DFT results

formula, space group, theory, mean Bader charge (La) [e], mean Bader charge (Hf) [e], mean Bader charge (Cu) [e]
LaHfCu, P4/nmm, DFT (r2SCAN), 0.50, 0.82, -1.25